Formula & Space group & Case & Functional & Remark & Result \\
\hline
monoclinic HfO$_2$ & P2$_1$/c, No. 14 & substitutional bromine on the oxygen site, on O bonded to 3 Hf at 2.08 Å on average, magnetization 0 μB per cell at charge +5 and 1 μB per cell at charge +4 & HSE06 & it has rearranged away from the named sites; one charge is never the lowest (negative U); an unsure charge correction; from an extrapolated curve; such barriers missed their lab check, and real ones can be far lower & Marcus-theory energy barrier to electron capture, initial charge +5 1.45 eV \\
diamond cubic Si & Fd-3m & Au on Si's site, net spin 2 μB at charge +1 and 1 μB at charge 0 & r2SCAN & the spin is unsure; a lower electronic state was found; other motions may carry the capture; such barriers missed their lab check, and real ones can be far lower & Marcus-theory energy barrier to electron capture, initial charge +1 0.91 eV \\